First-principles data

compound; symmetry; case; functional; remark; result; experimental value
(010)-oriented CrB-type YGe surface; Cmcm, #63; 10.8 Å thick film; PBEsol; -; workfunction 2.55 eV; -
(010)-oriented C54 titanium disilicide surface; -; 8.2 Å thick film; PBEsol; -; surface energy 2.17 J/m²; -
ZrGeHf4O12; I222; -; revTPSS; doubtful; mh* (harmonic average over directions) 2.763 m_0; -
Rb2CdCl4; I4/mmm; -; PBE; -; average volume per atom 33.6 Å³ per atom; -
YSc3O6; R3; neutral Sc vacancy (site 1 of 3), 40-atom cell; PBE; -; "total magnetization of the cell 2.999 μB; largest local spin magnetic moment μ_spin 0.441 μB"; -
Sc2InGaSi4O14; C2; -; r2SCAN; -; mh* (harmonic average over directions) 2.401 m_0; -
layered alpha-lithium aluminium oxide; -; -; PBEsol; -; "a 2.805 Å; length of lattice vector c 14.20 Å; calculated density 3.393 g/cc; mean nearest-neighbour distance 1.963 Å; smallest interatomic separation 1.917 Å"; a = 2.799, c = 14.18 Å (α), density 3.401 g/cm³ (α)
AuIn2; Fm-3m; -; PBE; -; "electronic DOS in a window of about ±0.2 eV centered on the Fermi energy 0.351 states/eV per atom; mean Fermi speed 11.56 10⁵ m/s"; -